Computed values

Cl6 Cs1 Pb1 Tb1 (space group P312, no. 149) by r²SCAN+rVV10 → ΔE(VB1–VB2) 0.77 eV
Ba2Ho(BO3)2Cl (space group P21/m) by r2SCAN → ΔE(VB1–VB2) 0.03 eV
Ag6 Cl1 F1 Se2 (space group R3, no. 146) by r2SCAN → ΔE(VB1–VB2) 0.22 eV
marcasite-type ruthenium ditelluride (space group Pnnm, no. 58) by r2SCAN → ΔE(VB1–VB2) 0.56 eV
Ca1 Mg3 O12 Si4 (space group C2, no. 5) by r2SCAN → ΔE(VB1–VB2) 0.04 eV
Br1 Ca1 H1 S1 (space group P6₃mc, no. 186) by r²SCAN+rVV10 → ΔE(VB1–VB2) 0.00 eV
In1 La3 Se6 (space group Cmc2₁, no. 36) by r²SCAN+rVV10 → ΔE(VB1–VB2) 0.03 eV
Cs2 F6 Pd1 (space group Fm3̄m, no. 225) by r2SCAN → ΔE(VB1–VB2) 0.00 eV
Ba4 O12 Re1 Sc1 W1 (space group R3m, no. 160) by r2SCAN → ΔE(VB1–VB2) 0.00 eV
C₁₆H₁₄N₄O₄ (space group P1̄, no. 2) by r²SCAN+rVV10 → ΔE(VB1–VB2) 0.04 eV
As1 F1 Se2 Sr1 (space group P4/nmm, no. 129) by r²SCAN+rVV10 → ΔE(VB1–VB2) 0.00 eV
H1 Ho1 O5 S1 (space group P2₁/c, no. 14) by r2SCAN → ΔE(VB1–VB2) 0.00 eV
calcium zinc oxysulfide (space group Cmc2₁, no. 36) by r2SCAN → ΔE(VB1–VB2) 0.14 eV
scandium(III) telluride (space group P1̄, no. 2) by r²SCAN+rVV10 → ΔE(VB1–VB2) 0.00 eV
Y(SeO3)Br (space group Pnma) by r2SCAN → ΔE(VB1–VB2) 0.00 eV
Ge1 Lu2 O5 (space group P2₁/c, no. 14) by r2SCAN → ΔE(VB1–VB2) 0.00 eV